DFT results

We ran HSE on the O 1s core level of V₂ZnO₄ in I4₁/a and found that its BE relative to the VBM is 528.35 eV.
We ran r²SCAN on the Cd 3d core level of chalcopyrite CdGeAs₂ (reference: cadmium, in space group 194) and found that its BE relative to the VBM is 404.71 eV, its XPS binding energy shift is -0.49 eV, its initial-state component of the XPS chemical shift is -0.99 eV and its final-state part of the XPS binding energy shift is 0.50 eV.
We ran r²SCAN on the Si 2p core level of Bi₂Si₃O₉ in P6₃/m (reference: silicon, in space group 227) and found that its BE relative to the VBM is 99.92 eV, its XPS binding energy shift is 1.13 eV, its initial-state component of the XPS chemical shift is -0.98 eV and its final-state part of the XPS binding energy shift is 2.10 eV.
When the Ta 4f7/2 core level of TaBa₂N₃ in C2/c is calculated with HSE, the BE relative to the VBM is 21.61 eV.
When the Te 3d core level of Te4O9 in R-3 (reference: NiTe2, in space group 164) is calculated with r²SCAN, the BE relative to the VBM is 574.86 eV, the XPS binding energy shift is 2.24 eV, the initial-state component of the XPS chemical shift is 0.30 eV and the final-state part of the XPS binding energy shift is 1.94 eV.
When the Ti 2p core level of Ba2ZrTiO6 in Fm-3m (reference: titanium, in space group 194) is calculated with r²SCAN, the BE relative to the VBM is 455.47 eV, the XPS binding energy shift is 1.67 eV, the initial-state component of the XPS chemical shift is -0.09 eV and the final-state part of the XPS binding energy shift is 1.77 eV.
When the Bi 4f7/2 core level of BiO2 in C2/c is calculated with HSE, the BE relative to the VBM is 154.86 eV.
We ran r²SCAN on the O 1s core level of Bi₂Se₃O₁₀ in C2/c (reference: IrO2, in space group 136) and found that its BE relative to the VBM is 528.89 eV, its XPS binding energy shift is -1.11 eV, its initial-state component of the XPS chemical shift is -2.67 eV and its final-state part of the XPS binding energy shift is 1.57 eV.